DFT results

In the lab, MgF2 (Pa-3) shows a bulk modulus of 123 GPa (PdF2 type). Within r²SCAN, MgF2 (space group #205) is found to have an incompressibility of 120 GPa.